DFT results

With PBE, we obtain for ordered Ca2AlTa0.5Nb0.5O6 in I4/mmm, #139 a lowest zone-center optical phonon frequency (negative if imaginary) of -214.9 1/cm. With SevenNet-0 (machine-learned potential), we obtain for MgHgBi in F-43m, #216 a lowest zone-center optical phonon frequency (negative if imaginary) of 74.20 1/cm. With Tersoff (force field), we obtain for B4 ZnO (+3% biaxial strain parallel to (0001)) a lowest zone-center optical phonon frequency (negative if imaginary) of 150.7 1/cm. Calculations on HfN in P63/mmc, #194 (ε_[0001] = -1.6%, uniaxial) with PBE yield a lowest zone-center optical phonon frequency (negative if imaginary) of 139.0 1/cm.